Computed values

Q: What does DFT-r2SCAN give for Rb2GeF6 (rubidium hexafluorogermanate) (P4/mmm, no. 123)?
A: The modulus of rigidity is 17 GPa and the modulus of elasticity is 43 GPa.